First-principles data

4H-SiC (P63mc), Cr on Si's site, 4H polytype, charge 0, spin 1, on the quasi-cubic site of Si, about C3v symmetry, nucleus: Cr with 4 C at 1.94 to 1.97 Å, part of the defect and with the most spin; HSE06 (remark: transition-metal guests' couplings missed their lab check; the orbital term is left out, and may be large); principal ⁵³Cr hyperfine value (smallest in size) 13.9 MHz; principal ⁵³Cr hyperfine value (middle in size) 17.7 MHz; principal ⁵³Cr hyperfine value (largest in size) 17.7 MHz; core-polarization part of the isotropic ⁵³Cr hyperfine coupling 61.7 MHz
beta-gallium oxide (C2/m, no. 12), substitutional Cr on the Ga site, charge +1, spin 1, on the Ga site with 6 O at a mean 2.00 Å, about Cs symmetry, nucleus: Cr with 6 O at 1.85 to 2.02 Å, part of the defect and with the most spin; HSE06 (remark: transition-metal guests' couplings missed their lab check; the orbital term is left out, and may be large); principal ⁵³Cr hyperfine value (smallest in size) 9.90 MHz; principal ⁵³Cr hyperfine value (middle in size) 33.7 MHz; principal ⁵³Cr hyperfine value (largest in size) 42.5 MHz; core-polarization part of the isotropic ⁵³Cr hyperfine coupling 58.3 MHz
α-quartz silica, substitutional Cr on the Si site, charge -2, spin 2, about C2 symmetry, nucleus: Cr with 4 O at 1.97 to 1.98 Å, part of the defect and with the most spin; HSE06 (remark: transition-metal guests' couplings missed their lab check; the orbital term is left out, and may be large); principal ⁵³Cr hyperfine value (smallest in size) 11.6 MHz; principal ⁵³Cr hyperfine value (middle in size) 26.5 MHz; principal ⁵³Cr hyperfine value (largest in size) 26.6 MHz; core-polarization part of the isotropic ⁵³Cr hyperfine coupling 50.9 MHz